Task: estimate the DFT-r2SCAN result for two-layer pseudowollastonite (calcium metasilicate) in C2/c (remark: without LO-TO splitting).
Answer: highest optical phonon frequency at Γ 1172 cm⁻¹

Q: What does MACE-MPA-0 (machine-learned potential) give for Ga2In2AsP2Sb in P2 (ε_biax = +2% in the (100) plane) (remark: without LO-TO splitting)?
A: The highest optical phonon frequency at Γ is 304 cm⁻¹.

Task: estimate the DFT-PBEsol result for Au2TiSc in Pmma (remark: doubtful).
Answer: largest on-site spin moment 0.349 μB

Q: What does DFT-HSE06 give for KRuF6 in R-3?
A: The calculated VBM–CBM gap is 3.89 eV.

Task: estimate the HSE06+D3(BJ) result for TiHfSe2Te2 in P-3m1.
Answer: wavenumber of the lowest-lying optical phonon at the Brillouin zone centre (negative if imaginary) 36.49 cm⁻¹

Experiment gives GaSb (F-43m) a band gap of 0.7 eV (ZnS type, 298 K).
Task: estimate the DFT-HSE06 result for zinc-blende GaSb in F-43m.
Answer: calculated VBM–CBM gap 0.77 eV

Q: What does B3PW91 give for Ge5Si in I-4m2 (+0.8% biaxial strain in the (001) plane) (remark: doubtful: the k-mesh, or the interpolation on it, may be too coarse)?
A: The calculated VBM–CBM gap is 1.19 eV.

Task: estimate the DFT-PBEsol result for Al4In4NAs7 in R3m (remark: without LO-TO splitting).
Answer: highest optical phonon frequency at Γ 686 cm⁻¹